Calculated properties

Mo9NbW2 (Immm, no. 71), -0.75% biaxial strain parallel to (010)
functional: r2SCAN
longest W–neighbour distance in the first coordination sphere: 2.757 Å
strain along the (010) plane normal: 0.672 %